Computed values

Calculations on the third transition state in the aqueous cleavage of the Ti-N bond of TiF3-NHTi(OH)3 (a cluster model of the oxidised surface of a nitride of Ti) by HO2⁻ (keeping its O-O bond) (3 further explicit waters, etchant at 1 mol/L, a path on which the metal first binds the new group; at this point: 2 H transfers) with ωB97M-V/SMD//B3LYP-D4 yield a Wiberg bond index of the Ti–N bond to the leaving group of 0.55, an IAO net charge q(Ti) of the central atom of 1.57 e and a partial charge on the leaving nitrogen from intrinsic atomic orbital analysis of -0.94 e. Calculations on the transition state in the aqueous cleavage of the Ti-N bond of TiF3-NHTi(OH)3 (a cluster model of the oxidised surface of a nitride of Ti) by water (3 further explicit waters, in pure water, hydrolysis; at this point: Ti-N breaks) with ωB97M-V/SMD//B3LYP-D4 yield a Wiberg bond index of the Ti–N bond to the leaving group of 0.05, an IAO net charge q(Ti) of the central atom of 1.60 e and a partial charge on the leaving nitrogen from intrinsic atomic orbital analysis of -0.85 e. Calculations on the first transition state in the aqueous cleavage of the Ti-N bond of TiF3-NHTi(OH)3 (a cluster model of the oxidised surface of a nitride of Ti) by H3PO4 (3 further explicit waters, etchant at 1 mol/L, a path on which the metal first binds the new group; at this point: Ti-O forms) with ωB97M-V/SMD//B3LYP-D4 yield a Wiberg bond index of the Ti–N bond to the leaving group of 0.53, an IAO net charge q(Ti) of the central atom of 1.61 e, a partial charge on the leaving nitrogen from intrinsic atomic orbital analysis of -0.91 e and a Ti-O Wiberg bond order (forming bond) of 0.08.